With DFT (LDA), we obtain for wz-GaN:Mg,Zr with 12.5% Mg and 12.5% Zr as percentages of all cation sites (zero stress, one Ga36Mg6Zr6N48 special quasirandom structure (SQS)) (remark: not checked against measurements) an open-circuit LA velocity along c, vL^D of 7.11 km/s. Calculations on In-doped wurtzite Ga0.75Sc0.25N with In on 16.7% of cation sites (zero stress, one Ga28Sc12In8N48 special quasirandom structure (SQS)) with r2SCAN+rVV10 (remark: not checked against measurements) yield an open-circuit LA velocity along c, vL^D of 6.93 km/s. With r2SCAN+rVV10, we obtain for wz-AlN:Zn,Zr with 8.33% Zn and 8.33% Zr as percentages of all cation sites ((0001) thin film under -1% biaxial strain, one quasirandom Al40Zn4Zr4N48 supercell) (remark: not checked against measurements) an open-circuit LA velocity along c, vL^D of 9.86 km/s. With DFT (LDA), we obtain for wurtzite GaN with Sc on 25% of the cation sites (stress-free, one quasi-random Ga36Sc12N48 cell) (remark: not checked against measurements) an open-circuit LA velocity along c, vL^D of 7.27 km/s. Calculations on Gd-doped wurtzite Al0.75Sc0.25N with Gd on 2.08% of cation sites (zero stress, one Al35Sc12GdN48 special quasirandom structure (SQS)) with r2SCAN+rVV10 yield an open-circuit LA velocity along c, vL^D of 9.12 km/s. Calculations on wurtzite Al0.83Sc0.17N with compensating vacancies on 2.08% of the cation sites and compensating vacancies on 2.08% of the N sites (stress-free, one quasi-random Al39Sc8N47 cell) with r2SCAN+rVV10 yield an open-circuit LA velocity along c, vL^D of 9.42 km/s. With r2SCAN+rVV10, we obtain for Sc-doped wurtzite AlN with Sc on 16.7% of cation sites ((0001) thin film under -1% biaxial strain, one quasirandom Al40Sc8N48 supercell) (remark: not checked against measurements) an open-circuit LA velocity along c, vL^D of 10.11 km/s. Calculations on wurtzite GaN with Sr on 4.17% of the cation sites and Sn on 4.17% of the cation sites (stress-free, one quasi-random Ga44Sr2Sn2N48 cell) with r2SCAN+rVV10 (remark: not checked against measurements) yield an open-circuit LA velocity along c, vL^D of 7.69 km/s. With DFT (PBEsol), we obtain for Sc-doped wurtzite GaN with Sc on 33.3% of cation sites ((0001) thin film under 0% biaxial strain, one quasirandom Ga32Sc16N48 supercell) (remark: not checked against measurements) an open-circuit LA velocity along c, vL^D of 6.93 km/s. With r2SCAN+rVV10, we obtain for La-doped wurtzite AlN with La on 16.7% of cation sites ((0001) thin film under -3% biaxial strain, one quasirandom Al40La8N48 supercell) (remark: not checked against measurements) an open-circuit LA velocity along c, vL^D of 9.07 km/s. Calculations on wurtzite-phase AlN in which arsenic occupies 4.17% of the anion positions (no applied stress or strain, modeled with an Al48N46As2 cell) with r2SCAN+rVV10 yield an open-circuit LA velocity along c, vL^D of 10.89 km/s. With hybrid DFT (HSE06), we obtain for wz-GaN:Mg,Ge with 4.17% Mg and 4.17% Ge as percentages of all cation sites (zero stress, one Ga44Mg2Ge2N48 special quasirandom structure (SQS)) (remark: not checked against measurements) an open-circuit LA velocity along c, vL^D of 8.16 km/s. Calculations on wurtzite GaN with Mg on 12.5% of the cation sites and Mo on 4.17% of the cation sites (stress-free, one quasi-random Ga40Mg6Mo2N48 cell) with DFT (PBEsol) (remark: not checked against measurements) yield an open-circuit LA velocity along c, vL^D of 7.47 km/s. With DFT (PBEsol), we obtain for wz-GaN:Zn,Sn with 8.33% Zn and 8.33% Sn as percentages of all cation sites (zero stress, one Ga40Zn4Sn4N48 special quasirandom structure (SQS)) (remark: not checked against measurements) an open-circuit LA velocity along c, vL^D of 7.55 km/s. With DFT (PBEsol), we obtain for Mg-doped wurtzite ZnO with Mg on 16.7% of cation sites ((0001) thin film under +2% biaxial strain, one quasirandom Zn40Mg8O48 supercell) (remark: not checked against measurements) an open-circuit LA velocity along c, vL^D of 6.10 km/s. Calculations on wurtzite AlN with Ca on 25% of the cation sites and Si on 25% of the cation sites (stress-free, one quasi-random Al24Ca12Si12N48 cell) with DFT (PBEsol) yield an open-circuit LA velocity along c, vL^D of 9.11 km/s. With DFT (PBEsol), we obtain for Gd-doped wurtzite AlN with Gd on 33.3% of cation sites ((0001) thin film under +1% biaxial strain, one quasirandom Al32Gd16N48 supercell) (remark: not checked against measurements) an open-circuit LA velocity along c, vL^D of 6.68 km/s. Calculations on wurtzite Zn0.67Mg0.33O with Sr on 8.33% of the cation sites (stress-free, one quasi-random Zn28Mg16Sr4O48 cell) with DFT (LDA) (remark: not checked against measurements) yield an open-circuit LA velocity along c, vL^D of 6.47 km/s. With DFT (LDA), we obtain for wurtzite AlN with Mg on 16.7% of the cation sites and Si on 16.7% of the cation sites ((0001) film at +2% biaxial strain, one quasi-random Al32Mg8Si8N48 cell) (remark: not checked against measurements) an open-circuit LA velocity along c, vL^D of 10.07 km/s. With DFT (r2SCAN), we obtain for wz-AlN:Zn,Si with 8.33% Zn and 8.33% Si as percentages of all cation sites (zero stress, one Al40Zn4Si4N48 special quasirandom structure (SQS)) an open-circuit LA velocity along c, vL^D of 10.66 km/s. With hybrid DFT (HSE06), we obtain for wurtzite Al0.75Sc0.25N with Zn on 4.17% of the cation sites and Zr on 4.17% of the cation sites (stress-free, one quasi-random Al32Sc12Zr2Zn2N48 cell) an open-circuit LA velocity along c, vL^D of 8.79 km/s. With r2SCAN+rVV10, we obtain for Li-doped wurtzite ZnO with 8.33% cation substitution and compensating O vacancies on 4.17% of O sites (zero stress, one Zn44Li4O46 special quasirandom structure (SQS)) (remark: not checked against measurements) an open-circuit LA velocity along c, vL^D of 6.21 km/s. Calculations on wurtzite Al0.75Sc0.25N with substitutional Zn (2.08% of cations) and substitutional O (2.08% of anions) (zero stress, one Al35Sc12ZnN47O special quasirandom structure (SQS)) with DFT (LDA) yield an open-circuit LA velocity along c, vL^D of 9.03 km/s. With DFT (LDA), we obtain for wz-AlN:Mg,Ta with 25% Mg and 12.5% Ta as percentages of all cation sites ((0001) thin film under +1% biaxial strain, one quasirandom Al30Mg12Ta6N48 supercell) (remark: not checked against measurements) an open-circuit LA velocity along c, vL^D of 7.51 km/s. Calculations on wurtzite Al0.75Sc0.25N doped with O (6.25% of anion sites), charge-compensated by cation vacancies (2.08% of cation sites) ((0001) thin film under +3% biaxial strain, one quasirandom Al35Sc12N45O3 supercell) with DFT (r2SCAN) (remark: not checked against measurements) yield an open-circuit LA velocity along c, vL^D of 8.77 km/s. Calculations on Ca-doped wurtzite AlN with 6.25% cation substitution and compensating N vacancies on 2.08% of N sites (zero stress, one Al45Ca3N47 special quasirandom structure (SQS)) with DFT (PBEsol) yield an open-circuit LA velocity along c, vL^D of 9.94 km/s. With DFT (PBEsol), we obtain for wurtzite AlN with Sr on 4.17% of the cation sites and Si on 4.17% of the cation sites (stress-free, one quasi-random Al44Sr2Si2N48 cell) an open-circuit LA velocity along c, vL^D of 10.32 km/s. Calculations on wurtzite AlN with Be on 16.7% of the cation sites and Zr on 16.7% of the cation sites (stress-free, one quasi-random Al32Be8Zr8N48 cell) with hybrid DFT (HSE06) yield an open-circuit LA velocity along c, vL^D of 9.08 km/s. With DFT (PBEsol), we obtain for wurtzite AlN with B on 4.17% of the cation sites ((0001) film at 0% biaxial strain, one quasi-random Al46B2N48 cell) (remark: not checked against measurements) an open-circuit LA velocity along c, vL^D of 10.92 km/s. Calculations on Y-doped wurtzite Zn0.67Mg0.33O with Y on 4.17% of cation sites and charge-compensating vacancies on 2.08% of cation sites (zero stress, one Zn29Mg16Y2O48 special quasirandom structure (SQS)) with DFT (LDA) (remark: not checked against measurements) yield an open-circuit LA velocity along c, vL^D of 6.50 km/s. Calculations on wz-GaN:Mg,Hf with 8.33% Mg and 8.33% Hf as percentages of all cation sites (zero stress, one Ga40Mg4Hf4N48 special quasirandom structure (SQS)) with DFT (LDA) (remark: not checked against measurements) yield an open-circuit LA velocity along c, vL^D of 7.27 km/s. With DFT (LDA), we obtain for wz-AlN:Mg,Ti with 8.33% Mg and 8.33% Ti as percentages of all cation sites (zero stress, one Al40Mg4Ti4N48 special quasirandom structure (SQS)) an open-circuit LA velocity along c, vL^D of 9.99 km/s.